Within the RPA on formation and cohesion (on r²SCAN's orbitals), Ba2Ag4Cd5 (Fmmm, orthorhombic) is found to have a formation energy by the RPA of -0.21 eV per atom and a cohesive energy by the RPA of 1.99 eV per atom.

Within r²SCAN, Li2SiO3 (Cmc2_1, orthorhombic) is found to have an energy of the cheapest swap of two unlike atoms of 3.95 eV.

The (210) surface of NbNiGe (Pnma) was studied in RPBE, where its adsorption energy of H by RPBE equals -0.66 eV, its adsorption energy of S by RPBE equals -1.93 eV and its adsorption energy of H less that of S by RPBE equals 1.28 eV.

Within r²SCAN, Mg2CdS3 (Cmc2_1, orthorhombic) is found to have an energy of formation of -1.4 eV per atom.